First-principles data

RbTaWN4 in Pc
functional: DFT (r2SCAN)
cell volume per atom: 22 A^3/atom

As2O in Pmn21, #31
functional: rev-vdW-DF2
crystal density: 5.03 g/cm^3
energy relative to the most stable decomposition products: 215 meV/atom

cobalt phosphosulfide in Pmn21, #31, temperature: 300
functional: DFT (r2SCAN)
lattice contribution to the thermal conductivity at 300 K, maximized over direction (Boltzmann equation, r2SCAN functional): 84.08 W/m·K
smallest eigenvalue of the κ_L tensor at 300 K (r2SCAN-BTE): 54.59 W/m·K
max/min LTC anisotropy at 300 K (DFT-r2SCAN + BTE): 1.54
r2SCAN-BTE orientationally averaged lattice thermal conductivity at 300 K in the isotopically pure limit: 69.74 W/m·K
average frequency-normalised phonon linewidth at 300 K (Boltzmann transport, r2SCAN): 0.1 %
wave-like tunneling fraction of the lattice thermal conductivity at 300 K from the Boltzmann transport equation with r2SCAN: 0.0 %

Bi4Pt3Te2 in P31m, #157
functional: optB86b-vdW
crystal density: 11.65 g/cm^3
energy relative to the most stable decomposition products: 17 meV/atom
density of states at the Fermi level: 0.42 per eV per atom

monoclinic strontium aluminate
functional: DFT (r2SCAN)
high-frequency dielectric constant: 2.75
min ω_opt(Γ): 71 cm-1
top of the phonon spectrum at Γ with the LO–TO correction applied: 938 cm-1
average frequency of the IR-active modes: 126 cm-1

Nb6PbSn in Pm-3
functional: DFT (r2SCAN)
remark: the magnetic order is undecided
highest magnetic moment on any atom: 0.07 Bohr magnetons
magnetization: 0.06 T
magnitude of the spin polarization at the Fermi level: 18 %
energy of the lowest non-ferromagnetic order relative to the ferromagnetic state: 1 meV per magnetic atom

Cd2Sr3 in P4/mbm, #127
functional: DFT (r2SCAN)
planar-surface α_s: 27 %
plasmonic quality factor −ε_1/ε_2 at 633 nm: 1.62
reflectance at 633 nm: 74 %
T_vis (daylight, 10 nm thick film): 54 %

W2LaO6 in P4/mmm, #123
functional: DFT (r2SCAN)
highest magnetic moment on any atom: 0.29 Bohr magnetons
magnetization: 0.00 T
magnitude of the spin polarization at the Fermi level: 0.0 %
energy of the lowest non-ferromagnetic order relative to the ferromagnetic state: -27 meV per magnetic atom

PaDyN2 in R-3m, #166
functional: PBEsol, Reuss's bound at 300 K
PBEsol-calculated K_Reuss at 300 K: 193 GPa

Hg3IrTm4 in P4/mmm, #123
functional: PBEsol, at 300 K with vibrations
V(300 K) from PBEsol including phonons: 22.37 A^3/atom

TaNbSe2Cl2 in Pmn21
functional: DFT (r2SCAN)
crystal density: 6.33 g/cm^3
energy relative to the most stable decomposition products: 51 meV/atom
energy of cohesion: 4.86 eV per atom

Sr2BiNbO6 in Pc
functional: DFT (r2SCAN)
crystal density: 6.43 g/cm^3
energy relative to the most stable decomposition products: 38 meV/atom
energy of cohesion: 5.63 eV per atom